Calculated properties

Calculations on monoclinic MgHgF₄ (P2₁/c) with r²SCAN+rVV10 yield a G-modulus of 33 GPa and an elastic modulus (E) of 88 GPa.
With r²SCAN, we obtain for trigonal Ag₃PO₄ (silver orthophosphate) (P3̄m1) a G-modulus of 18 GPa and an elastic modulus (E) of 50 GPa.
Calculations on hexagonal LiScO₂ (lithium scandate) (P6₃/mmc) with r²SCAN yield a G-modulus of 63.8 GPa and an elastic modulus (E) of 162 GPa.
Calculations on CaSiTeO6 (P312) with r²SCAN yield a G-modulus of 71 GPa and an elastic modulus (E) of 180 GPa.
With r²SCAN+U, we obtain for Ba3Ti3O8 (P-1) a G-modulus of 82.6 GPa and an elastic modulus (E) of 206 GPa.
With r²SCAN+U, we obtain for cubic LuCu₆O₈ (Fm3̄m) a G-modulus of 46 GPa and an elastic modulus (E) of 124 GPa.
Calculations on hexagonal CaGaSn (P6₃/mmc) with r²SCAN yield a G-modulus of 34 GPa and an elastic modulus (E) of 81 GPa.
Calculations on Ho6CoBi2 (P-62m) with r²SCAN yield a G-modulus of 28 GPa and an elastic modulus (E) of 73 GPa.
With r²SCAN+rVV10, we obtain for monoclinic GdZrF₇ (P2₁) a G-modulus of 29 GPa and an elastic modulus (E) of 66 GPa.
Calculations on trigonal W₂TeSe₃ (P3m1) with r²SCAN+rVV10 yield a G-modulus of 37 GPa and an elastic modulus (E) of 89 GPa.
Calculations on rhombohedral LiAsO₃ (lithium metaarsenate) (R3c) with r²SCAN yield a G-modulus of 145 GPa and an elastic modulus (E) of 342 GPa.
With r²SCAN, we obtain for tetragonal Y₂SiTe (I4₁/amd) a G-modulus of 42 GPa and an elastic modulus (E) of 104 GPa.
Calculations on MnV2O5 (Cmcm) with r²SCAN+U yield a G-modulus of 30 GPa and an elastic modulus (E) of 83 GPa.
With r²SCAN, we obtain for tetragonal ScAsTe (P4/nmm) a G-modulus of 38 GPa and an elastic modulus (E) of 96 GPa.
Calculations on orthorhombic NaCa₂Cl₅ (Cmcm) with r²SCAN yield a G-modulus of 7 GPa and an elastic modulus (E) of 20 GPa.
Calculations on Sr3Ni7N4 (Immm) with r²SCAN yield a G-modulus of 42 GPa and an elastic modulus (E) of 111 GPa.
Calculations on monoclinic Mg₅CdO₆ (C2/m) with r²SCAN yield a G-modulus of 108 GPa and an elastic modulus (E) of 265 GPa.
With r²SCAN, we obtain for tetragonal Li₂SrCl₄ (I4̄) a G-modulus of 13 GPa and an elastic modulus (E) of 34 GPa.
Calculations on monoclinic Ta₃WMo (C2/m) with r²SCAN yield a G-modulus of 79 GPa and an elastic modulus (E) of 213 GPa.
With r²SCAN, we obtain for trigonal YAl₂Si₂ (P3̄m1) a G-modulus of 46 GPa and an elastic modulus (E) of 117 GPa.
With r²SCAN, we obtain for tetragonal ThOs₂Ge₂ (I4/mmm) a G-modulus of 84 GPa and an elastic modulus (E) of 217 GPa.
Calculations on MgFe4Al (F-43m) with r²SCAN yield a G-modulus of 62 GPa and an elastic modulus (E) of 158 GPa.
With r²SCAN, we obtain for trigonal InSiS₃ (P3̄1m) a G-modulus of 15 GPa and an elastic modulus (E) of 37 GPa.
Calculations on orthorhombic KO₂ (potassium superoxide) (Immm) with r²SCAN yield a G-modulus of 13 GPa and an elastic modulus (E) of 34 GPa.
With r²SCAN, we obtain for YCo2Ge2 (I4/mmm) (no spin) a G-modulus of 84 GPa and an elastic modulus (E) of 210 GPa.
With r²SCAN, we obtain for TaFeB3 (Cmcm) a G-modulus of 213 GPa and an elastic modulus (E) of 505 GPa.
With r²SCAN, we obtain for NbCrB (Pnma) a G-modulus of 178 GPa and an elastic modulus (E) of 438 GPa.
Calculations on B1 lanthanum antimonide with GGA-PBEsol yield a G-modulus of 31.2 GPa and an elastic modulus (E) of 79 GPa.
Calculations on rhombohedral Y₂TeS (R3m) with r²SCAN yield a G-modulus of 49 GPa and an elastic modulus (E) of 121 GPa.
Calculations on orthorhombic Ba₂Rh₃Sn₅ (Ibam) with r²SCAN yield a G-modulus of 27 GPa and an elastic modulus (E) of 71 GPa.
Calculations on orthorhombic Sr₄CoSbO₈ (Cmmm) (no spin) with r²SCAN yield a G-modulus of 81 GPa and an elastic modulus (E) of 202 GPa.
With r²SCAN, we obtain for ZrRh3Ge2 (P21/m) a G-modulus of 66 GPa and an elastic modulus (E) of 179 GPa.